DFT (PBEsol) run on BaAgSeF (P4/nmm), uniaxial [100] strain of +3% finished: computed smallest direct gap = 1.192 eV
rVV10 run on AlInSi₂S₆ (Cm) finished: computed smallest direct gap = 1.579 eV
PBE0 run on Mg₆SSe₂Te₃ (Pm), (100) plane strained biaxially by -1.2% finished: computed smallest direct gap = 3.472 eV
r2SCAN meta-GGA run on Cs₂AuCl (R-3m) finished: computed smallest direct gap = 3.519 eV
HSE06 hybrid DFT run on CsKLuInCl₆ (R3), same cell size and shape as CsKScInCl₆ finished: computed smallest direct gap = 4.231 eV
DD-r²SCANH run on K₂AcLaO₄ (P2/m) finished: computed smallest direct gap = 6.320 eV
HSE06 hybrid DFT run on CdHgS₂ (I-42d), (100) plane strained biaxially by +1.5% finished: computed smallest direct gap = 1.130 eV, energy relative to the unstrained cell = 1.751 meV/atom, mean in-plane stress, positive in tension = 0.723 GPa
MS2 run on RbLaSe₂ (R-3m) finished: computed smallest direct gap = 2.865 eV
QSGW run on B2PSb (R3m) finished: computed smallest direct gap = 2.489 eV
M06 run on In2Ga2S5Se (C2) finished: computed smallest direct gap = 1.485 eV
HSE06 hybrid DFT run on GaAlAsSb (R3m), -2% biaxial strain in the (0001) plane finished: computed smallest direct gap = 0.298 eV
HSE06 hybrid DFT run on SnHfSi₂O₈ (Cmmm), same cell size and shape as SnGeSi₂O₈ finished: computed smallest direct gap = 5.463 eV
HSEsol run on Rb₂MgCdAs₂ (P-4m2) finished: computed smallest direct gap = 1.110 eV
r²SCAN+D4 run on InAl₄P₅ (R3m), (0001) plane strained biaxially by -0.5% finished: computed smallest direct gap = 2.526 eV
N12 run on NaRbTe (P-62m) finished: computed smallest direct gap = 0.803 eV
HSE06 hybrid DFT run on CaSe₃ (Aea2) finished: computed smallest direct gap = 0.968 eV
DFT (PBEsol) run on RbAgPo (P4/nmm) (remark: doubtful: the gap is so narrow that the bands may be crossed or inverted) finished: computed smallest direct gap = 0.073 eV
DFT-LDA run on Sc₂GaN₃ (P3m1), same cell size and shape as In₂GaN₃ finished: computed smallest direct gap = 2.307 eV
r2SCAN meta-GGA run on two-layer pseudowollastonite (calcium metasilicate) (C2/c), (001) plane strained biaxially by -1% finished: computed smallest direct gap = 5.505 eV
r2SCAN meta-GGA run on InScN₂ (I-42d), same cell size and shape as InGaN₂ finished: computed smallest direct gap = 3.191 eV
DFT-LDA run on barium orthogermanate (I4/mmm), same cell size and shape as Ba₂SnO₄ finished: computed smallest direct gap = 2.341 eV
v2-sregTM run on SnSi₅ (I-4m2) finished: computed smallest direct gap = 0.367 eV
r²SCAN50 run on K3Zn2F7 (I4/mmm), +2.4% biaxial strain in the (100) plane, other dimensions held finished: computed smallest direct gap = 11.77 eV
r2SCAN meta-GGA run on SnGe₄SSe₄ (R3m) (remark: doubtful: it relaxed to a cell whose proportions differ from the given one's by over 8%) finished: computed smallest direct gap = 0.571 eV